DFT-r2SCAN predicts that Dy2Ni2Al (Immm) has a mean Bader basin volume (Dy) of 17.4 Å³, a mean Bader basin volume (Ni) of 20.6 Å³ and a mean Bader basin volume (Al) of 15.8 Å³.